Computed values

AgCuHgSiS4 (space group I-4) | B3PW91 | volume: 21.1 Å³/atom